Hf₂SnPtSe₈ (P2/m), +2.4% uniaxial deformation along [100] by HSE06+D3(BJ) => density of electronic states g(E) within roughly 0.4 eV on either side of the Fermi level 0.108 states/eV per atom, energy relative to the unstrained structure 3.255 meV/atom, tension-positive uniaxial stress 1.875 GPa
YGaTe₃ (Cmc2₁) by BEEF-vdW => conduction-band effective mass 0.31 m0
ordered In₀.₅Ga₀.₅S₀.₅Se₀.₅ (R3m) by rev-vdW-DF2 (remark: without LO-TO splitting) => maximum zone-center phonon frequency (no LO-TO splitting) 294 cm^-1
Cs₂KAt₃ (P-3m1) by DFT-PBEsol (remark: without LO-TO splitting) => maximum zone-center phonon frequency (no LO-TO splitting) 101 cm^-1